Simulation summary

According to r2SCAN meta-GGA, Hf3Cu2Zn3 (P-62m) has a mean atoms-in-molecules (AIM) charge on Hf of 1.50 e, a mean atoms-in-molecules (AIM) charge on Cu of -1.27 e and a mean atoms-in-molecules (AIM) charge on Zn of -0.65 e.
At the r2SCAN meta-GGA level, CrNi6Zn (#123) shows a ρλ product along the least favorable axis of 23.0 ×10⁻¹⁶ Ω m² and a degree of transport spin polarisation of 0.0 %.
At the r2SCAN meta-GGA level, YbHg2 (#191) shows a N_5d(EF) of Yb in states/(eV·Yb atom) of 0.71, a N_4f(EF) of Yb in states/(eV·Yb atom) of 0.91 and a N_5d(EF) of Hg in states/(eV·Hg atom) of 0.013.
According to r2SCAN meta-GGA, HgCrPoO6 (#15) has a cell volume per atom of 14.8 Å³/atom.
At the r2SCAN meta-GGA level, Ni2Pt2Cu (#71) shows an absorptive part of the interband relative permittivity at 0.5 eV of 137, an absorptive part of the interband relative permittivity at 0.75 eV of 86, an absorptive part of the interband relative permittivity at 1 eV of 57, an absorptive part of the interband relative permittivity at 1.25 eV of 43, an absorptive part of the interband relative permittivity at 1.5 eV of 34 and an absorptive part of the interband relative permittivity at 2 eV of 20.
At the r2SCAN+rVV10 level, Ca5SnTe6 (#12) shows a mean atoms-in-molecules (AIM) charge on Ca of 1.47 e, a mean atoms-in-molecules (AIM) charge on Sn of 0.80 e and a mean atoms-in-molecules (AIM) charge on Te of -1.36 e.
According to r2SCAN meta-GGA, Ca2Au2InGa3 (#8) has a mean atoms-in-molecules (AIM) charge on Ca of 1.39 e, a mean atoms-in-molecules (AIM) charge on Au of -1.31 e, a mean atoms-in-molecules (AIM) charge on In of 0.01 e and a mean atoms-in-molecules (AIM) charge on Ga of -0.06 e.
According to r2SCAN meta-GGA, CoZn (#129) has a ρλ product along the least favorable axis of 12.8 ×10⁻¹⁶ Ω m² and a degree of transport spin polarisation of 68 %.
According to r2SCAN+U, Cu2Sc2Ge4O13 (#11) has a Cu-site Vzz of -13.7 ×10²¹ V/m², an EFG asymmetry parameter η at the Cu site of 0.21, a size of the Cu NMR quadrupolar coupling CQ of 72.8 MHz, a highest Cu NQR frequency of 36.7 MHz, a Sc-site Vzz of -3.06 ×10²¹ V/m² and an EFG asymmetry parameter η at the Sc site of 0.82.
At the r2SCAN meta-GGA level, KPdCmO3 (#12) shows an E_above_hull of 0.0 meV per atom, an atomisation energy per atom of 4.96 eV atom⁻¹, a density of 7.90 g cm⁻³, a total moment μ_tot of 0.00 μB per formula unit and a formation energy per atom including spin-orbit coupling of -2.076 eV atom⁻¹.
According to r2SCAN+rVV10, Hf2Se3S3 (#6) has an elastic tensor component C44 of 18.0 GPa, an elastic tensor component C55 of 7.9 GPa, an elastic tensor component C66 of 35.3 GPa, an elastic tensor component C15 of 0.1 GPa, an elastic tensor component C25 of 1.2 GPa and an elastic tensor component C35 of 2.4 GPa.
According to r2SCAN+U, ZnNi2IrO6 (R3) has an electron band mass of 1.20 m_0.